Calculated properties

Compound  Symmetry  System  Method  Result
orthorhombic LiInTaP$_3$  Ama2, #40  -  GGA-PBEsol  density ρ 4.982 g/cm³; mean nearest-neighbor separation 2.445 Å; a-axis lattice constant 4.911 Å; b 7.164 Å; c-axis length 14.99 Å; mean distance between the indium site and the 5 closest atoms 2.643 Å
monoclinic Ga$_5$AlN$_6$  Cm, #8  at 7.5 GPa  HSE06@PBE  theoretical lowest direct band-gap energy E$_{dir}$ 3.625 eV
monoclinic YGaAlN$_3$  Cc, #9  -  GGA-PBEsol  a-axis lattice constant 10.18 Å; b 5.809 Å; c-axis length 5.163 Å; density ρ 4.952 g/cm³; mean nearest-neighbor separation 1.957 Å
tetragonal NaLaVO$_4$  I4mm, #107  spins alternating (110) planes  GGA-PBE  density ρ 5.126 g/cm³; mean nearest-neighbor separation 2.054 Å